First-principles data

## SnGeSi6 (space group P1, no. 1), ordered P1 structure with 56% unlike-atom pairs
revTPSS results
remark: doubtful: it includes the strain energy of another functional's geometry
relative energy E_rel (reference: Cm ordering): 1.514 meV per atom

## InGa2AlSb4 (space group P1, no. 1), ordered P1 structure with 56% unlike-atom pairs
rSCAN results
remark: doubtful: it includes the strain energy of another functional's geometry
relative energy E_rel (reference: Cm ordering): 1.070 meV per atom